DFT-r2SCAN gives tetragonal Co1 In3 Y4 [#123] a perceptual lightness L* of 77, an a* (CIELAB colour) of 1, a CIELAB b* of -5 and a C* (CIELAB color) of 5.
r2SCAN+rVV10 gives trigonal Ba1 Bi2 Mg1 Zn1 [#156] an average Bader volume of Ba of 29.6 Å^3, an average Bader volume of Mg of 8.0 Å^3, an average Bader volume of Zn of 21.8 Å^3 and an average Bader volume of Bi of 50.5 Å^3.
DFT-r2SCAN predicts that rhombohedral B3 Ni1 Rh3 [#148] has a nearest-neighbour spacing d(B–B) of 1.95 angstrom, a minimum Ni–B interatomic distance of 2.08 angstrom and a minimum Rh–B interatomic distance of 2.10 angstrom.
r2SCAN+rVV10 shifted to the HSE06 gap predicts that monoclinic Na2 Sb1 Sc1 Se4 [#10] has a theoretical excess of the optical onset over the energy gap of 0.25 eV, a photon energy at which the direct absorption coefficient reaches 10 μm⁻¹ of 2.36 eV, a linear absorption coefficient (direct transitions, 589 nm) of 1.6 per μm and a η_max of an ideal 0.5 μm thick solar cell (direct transitions only) of 20.4 %.
DFT-r2SCAN predicts that orthorhombic Ag2 Al1 Si1 Sr1 [#44] has an elastic stiffness C44 of 30.8 GPa, an elastic stiffness C55 of 35.5 GPa and an elastic stiffness C66 of 23.2 GPa.
r2SCAN+rVV10 shifted to the HSE06 gap gives trigonal Cl3 I4 Nb3 S1 [#156] an ordinary refractive index at 589 nm of 2.81 and a real part of the refractive index for E ∥ c at 589 nm of 2.84.
DFT-r2SCAN predicts that monoclinic Fe1 Ir3 [#12] has a main component Vzz of the EFG tensor at Fe of -1.26 ×10²¹ V/m² and a ηQ(Fe) of 0.45.
DFT-HSE06 gives orthorhombic Na2 Nb1 Se4 Tl1 [#42] a theoretical minimum direct energy gap of 2.17 eV, a theoretical energy gap including spin-orbit interaction of 2.12 eV and a theoretical lowest direct bandgap including spin-orbit interaction of 2.12 eV.
DFT-r2SCAN gives cubic Cr1 Ni3 S4 [#215] a volume per atom of 17.3 Å3/atom.
r2SCAN+U predicts that monoclinic As2 Ca1 Cr1 O7 [#14] has a m*_DOS (electrons) of 0.52 mₑ, an effective density of states for electrons at T = 300 K of 9.4e+18 per cm³, an energy separation to the next conduction band of the same spin of 0.69 eV, a hole effective mass mh* of 17 mₑ, a valence-band density-of-states effective mass of 10 mₑ and an effective density of states for holes at T = 300 K of 8.5e+20 per cm³.
r2SCAN+U predicts that orthorhombic Cr2 O8 Pa1 Zn1 [#22] has a m*_DOS (electrons) of 10 mₑ, an effective density of states for electrons at T = 300 K of 8e+20 per cm³, an energy separation to the next conduction band of the same spin of 0.50 eV, an exchange splitting between the conduction band minima of the two spin channels of 0.80 eV, a hole effective mass mh* of 4.4 mₑ and a valence-band density-of-states effective mass of 9.4 mₑ.
r2SCAN+rVV10 predicts that C14H14BrF3O2 [P-1] has a volume per atom of 9.6 Å3/atom.
DFT-r2SCAN predicts that Y4SnC2Bi [P-6m2] has a R at λ = 450 nm of 44 %, a R at λ = 550 nm of 52 %, a R at λ = 633 nm of 55 % and a R at λ = 650 nm of 54 %.
DFT-r2SCAN predicts that NaPbF5 [C2/c] has a volume per atom of 16.7 Å3/atom.
DFT-r2SCAN gives Y5Ga2 [C2/c] an elastic stiffness C44 of 36.6 GPa, an elastic stiffness C55 of 43.2 GPa, an elastic stiffness C66 of 23.2 GPa, an elastic stiffness C15 of 2.4 GPa, an elastic stiffness C25 of -1.4 GPa and an elastic stiffness C35 of 4.2 GPa.
DFT-r2SCAN gives rhombohedral Ba2 O6 Te1 Zn1 [#166] an average net Bader charge per Ba atom of 1.62 e, an average net Bader charge per Zn atom of 1.37 e, an average net Bader charge per Te atom of 3.39 e and an average net Bader charge per O atom of -1.34 e.
DFT-r2SCAN predicts that orthorhombic Al1 Au3 Ca2 [#69] has a formation energy per atom of -0.72 eV atom⁻¹.
DFT-r2SCAN gives tetragonal Ge2 Mg1 Ni2 [#139] a perceptual lightness L* of 78, an a* (CIELAB colour) of 7, a CIELAB b* of 16 and a C* (CIELAB color) of 18.
r2SCAN shifted to the HSE06 gap gives Ca2ZnCrN4 [Pmn21] a refractive index extrapolated to infinite wavelength of 2.63, a high-frequency relative permittivity of 6.90, a n(589 nm) of 2.98, a long-wavelength refractive-index anisotropy of 0.197, an optical birefringence at 589 nm of 0.492 and a photon energy at which the direct absorption coefficient reaches 1 μm⁻¹ of 2.18 eV.
r2SCAN+rVV10 predicts that monoclinic C10H15ClN4O4 [#4] has a minimum H–O interatomic distance of 0.99 angstrom, a minimum C–H interatomic distance of 1.08 angstrom, a minimum O–N interatomic distance of 1.24 angstrom, a minimum C–N interatomic distance of 1.33 angstrom, a minimum C–O interatomic distance of 1.41 angstrom and a minimum C–Cl interatomic distance of 1.81 angstrom.
DFT-r2SCAN predicts that orthorhombic Al2 Ga1 Pd8 [#71] has a magnitude of CQ(Al) of 1.28 MHz and a frequency of the uppermost Al NQR line of 0.383 MHz.
r2SCAN+rVV10 gives tetragonal Au1 P5 Sr8 [#82] a B/G of 1.61, a longitudinal wave speed cL of 4.18 km/s, a shear wave velocity of 2.43 km/s, a mean acoustic wave velocity of 2.70 km/s, a θ_Debye of 264 K and an amorphous limit of the lattice thermal conductivity of 0.54 W/(m K).
DFT-r2SCAN gives hexagonal Er1 Ga2 [#191] an electronic DOS at the Fermi energy of 0.34 per eV per atom.
r2SCAN+rVV10 predicts that monoclinic KHSO5·H2O [#15] has an average Bader volume of K of 18.5 Å^3, an average Bader volume of H of 1.7 Å^3, an average Bader volume of S of 3.8 Å^3 and an average Bader volume of O of 15.9 Å^3.
DFT-HSE06 gives RbAuBr2Cl [I4/mmm] a theoretical electronic band gap of 0.59 eV.
DFT-r2SCAN gives cubic Co4 Rh1 Zr1 [#216] an average Bader volume of Zr of 12.5 Å^3, an average Bader volume of Co of 11.9 Å^3 and an average Bader volume of Rh of 17.6 Å^3.
r2SCAN+rVV10 predicts that triclinic C5H14AsF3O2P2 [#2] has a B/G of 2.19, a longitudinal wave speed cL of 3.60 km/s, a shear wave velocity of 1.92 km/s, a mean acoustic wave velocity of 2.14 km/s, a θ_Debye of 302 K and an amorphous limit of the lattice thermal conductivity of 0.93 W/(m K).
r2SCAN+rVV10 predicts that BaPbSiS4 [P21/m] has an electron effective mass m* of 0.48 mₑ.
DFT-r2SCAN gives tetragonal As2 Pd1 Y1 [#139] a volume per atom of 19.7 Å3/atom.
DFT-r2SCAN predicts that tetragonal Al2 Ba1 Pd2 [#139] has a 5p orbital population per Ba atom (occupied states) of 6.0, a centre of gravity of the occupied Ba 5p states with respect to the Fermi energy of -13.47 eV, a 4d orbital population per Pd atom (occupied states) of 9.4, a centre of gravity of the occupied Pd 4d states with respect to the Fermi energy of -3.54 eV, a 3p orbital population per Al atom (occupied states) of 2.1 and a centre of gravity of the occupied Al 3p states with respect to the Fermi energy of -3.19 eV.
DFT-r2SCAN predicts that tetragonal Ag1 Rh2 Y5 [#140] has an incompressibility of 65 GPa.
r2SCAN+rVV10 predicts that monoclinic In1 K2 P2 S7 [#12] has a formation energy per atom of -0.84 eV atom⁻¹.